Compound, Theory, Remark, Result
Σ59 (553)[1-10] symmetric tilt grain boundary in rock-salt HfN, r2SCAN, not checked against measurements; a lower structure may exist; may depend on the cell's size, "ideal fracture energy referenced to plain, relaxed crystal surfaces 3.15 J/m²"
the (11-26)[1-100] symmetric tilt grain boundary in hcp Ti, r2SCAN, not checked against measurements; r2SCAN puts another bulk phase lower; a lower structure may exist; may depend on the cell's size, "ideal fracture energy referenced to plain, relaxed crystal surfaces 3.55 J/m²"
Σ3 (112)/(112)[1-10] symmetric tilt GB of fcc Au, r2SCAN, not checked against measurements, "ideal fracture energy referenced to plain, relaxed crystal surfaces 1.79 J/m²; work of cohesion of the perfect crystal across the grain-boundary planes 1.99 J/m²"
Σ5(740)/(810)[001] asymmetric tilt GB in fcc Rh, r2SCAN, not checked against measurements, "ideal fracture energy referenced to plain, relaxed crystal surfaces 3.96 J/m²; work of cohesion of the perfect crystal across the grain-boundary planes 5.52 J/m²"
the Σ39 (752)[-111] symmetric tilt grain boundary in diamond-cubic Si, r2SCAN, not checked against measurements, "ideal fracture energy referenced to plain, relaxed crystal surfaces 2.85 J/m²; work of cohesion of the perfect crystal across the grain-boundary planes 3.48 J/m²"
the Σ7 (321)[-111] symmetric tilt grain boundary in rock-salt ZrN, r2SCAN, not checked against measurements, "ideal fracture energy referenced to plain, relaxed crystal surfaces 2.86 J/m²; work of cohesion of the perfect crystal across the grain-boundary planes 5.16 J/m²"
the Σ31 (651)[-111] symmetric tilt grain boundary in bcc Nb, r2SCAN, not checked against measurements; may depend on the cell's size, "ideal fracture energy referenced to plain, relaxed crystal surfaces 3.87 J/m²"
β-Ga2O3 (111) twin boundary, r2SCAN, not checked against measurements, "ideal fracture energy referenced to plain, relaxed crystal surfaces 2.35 J/m²; work of cohesion of the perfect crystal across the grain-boundary planes 3.09 J/m²"
(30-32) twin boundary in MoP of WC structure type, r2SCAN, not checked against measurements, "ideal fracture energy referenced to plain, relaxed crystal surfaces 2.75 J/m²; work of cohesion of the perfect crystal across the grain-boundary planes 4.41 J/m²"
the Σ7 (321) twin boundary in B20 CoSi, r2SCAN, not checked against measurements; r2SCAN probably overstates its magnetism, "ideal fracture energy referenced to plain, relaxed crystal surfaces 3.21 J/m²"
asymmetric Σ9 [1-10] tilt boundary in face-centred cubic aluminum with boundary plane (771) in one grain and (-5-57) in the other, r2SCAN, not checked against measurements, "ideal fracture energy referenced to plain, relaxed crystal surfaces 1.51 J/m²; work of cohesion of the perfect crystal across the grain-boundary planes 2.11 J/m²"
Σ11 (554)/(-1-18)[1-10] asymmetric tilt grain boundary in bcc W, r2SCAN, not checked against measurements, "ideal fracture energy referenced to plain, relaxed crystal surfaces 5.29 J/m²; work of cohesion of the perfect crystal across the grain-boundary planes 8.12 J/m²"
the Σ3 (77-5)/(-1 -1 11)[1-10] asymmetric tilt grain boundary in rock-salt MgO, r2SCAN, not checked against measurements; a lower structure may exist, "ideal fracture energy referenced to plain, relaxed crystal surfaces 3.58 J/m²"
the Σ83 (119)[1-10] symmetric tilt grain boundary in diamond-cubic Ge, r2SCAN, not checked against measurements; a lower structure may exist; may depend on the cell's size, "ideal fracture energy referenced to plain, relaxed crystal surfaces 2.40 J/m²"
(211) twin boundary in rutile SnO2, r2SCAN, not checked against measurements, "ideal fracture energy referenced to plain, relaxed crystal surfaces 2.60 J/m²; work of cohesion of the perfect crystal across the grain-boundary planes 3.56 J/m²"
the Σ17 (223)[1-10] symmetric tilt grain boundary in rock-salt TaC, r2SCAN, not checked against measurements, "ideal fracture energy referenced to plain, relaxed crystal surfaces 5.21 J/m²; work of cohesion of the perfect crystal across the grain-boundary planes 7.46 J/m²"
the (10-16)[1-210] symmetric tilt grain boundary in hcp Os, r2SCAN, not checked against measurements, "ideal fracture energy referenced to plain, relaxed crystal surfaces 5.23 J/m²; work of cohesion of the perfect crystal across the grain-boundary planes 7.35 J/m²"
(11-24)[1-100] symmetric tilt grain boundary in AlB2-type TiB2, r2SCAN, not checked against measurements; a lower structure may exist, "ideal fracture energy referenced to plain, relaxed crystal surfaces 4.49 J/m²"
(411) twin boundary in β-tin, r2SCAN, not checked against measurements; r2SCAN puts another bulk phase lower, "ideal fracture energy referenced to plain, relaxed crystal surfaces 0.80 J/m²"
the Σ43 (335)[1-10] symmetric tilt grain boundary in rock-salt TiN, r2SCAN, not checked against measurements, "ideal fracture energy referenced to plain, relaxed crystal surfaces 3.69 J/m²; work of cohesion of the perfect crystal across the grain-boundary planes 6.27 J/m²"